Simulation summary

| Crystal | Symmetry | Functional | Remark | E(lowest non-FM order) − E(FM) [meV per magnetic atom] |
|---|---|---|---|---|
| CrSeCl | Pmma | r2SCAN+rVV10 | - | -95 |
| MgCrMoO4 | Imma | r2SCAN+U | - | -125.6 |
| MnAgAs | P4/nmm | r²SCAN | - | -374 |
| B2 TaRu | Pm-3m | r²SCAN | the magnetic order is undecided | 4 |
| FeRh₂Zn | Fm-3m | r²SCAN | - | 68 |
| NiAs-type CrSe | - | r2SCAN+rVV10 | - | 18.8 |